CF2 adsorbed on bare Mo(110) (coverage 0.89 per nm², intact) was studied in vdW-DF2 (remark: at best metastable, as a reacted form is lower in r2SCAN+rVV10), where its shortest adsorbate–surface C–Mo distance equals 2.10 Å.